formula	space group	functional	result
NiAuZn2	#139	r2SCAN	DOS at the Fermi level (SOC included) 0.31 per eV per atom
Zr2Ir2Au	#127	r2SCAN	DOS at the Fermi level (SOC included) 0.52 per eV per atom
NiPtCu	Imm2	r2SCAN	DOS at the Fermi level (SOC included) 0.76 per eV per atom; E_coh (SOC) 4.61 eV/atom
Zr5TaSb2	#140	r2SCAN	DOS at the Fermi level (SOC included) 0.81 per eV per atom
PtTeCl	#131	r²SCAN+rVV10	DOS at the Fermi level (SOC included) 0.26 per eV per atom
Ca8Sb5Te	#82	r²SCAN+rVV10	DOS at the Fermi level (SOC included) 0.39 per eV per atom
NaCl-type TbBi	-	r²SCAN+rVV10	DOS at the Fermi level (SOC included) 0.14 per eV per atom
La4PtAsS2	P2/m	r²SCAN+rVV10	DOS at the Fermi level (SOC included) 0.61 per eV per atom
BaAu4Bi	#216	r2SCAN	DOS at the Fermi level (SOC included) 0.44 per eV per atom
La5Ir2Sb	I4/mcm	r2SCAN	DOS at the Fermi level (SOC included) 0.76 per eV per atom
Ba2Ge2Bi	#127	r²SCAN+rVV10	DOS at the Fermi level (SOC included) 0.34 per eV per atom
CuCr2PuO8	#65	r²SCAN+U	DOS at the Fermi level (SOC included) 0.37 per eV per atom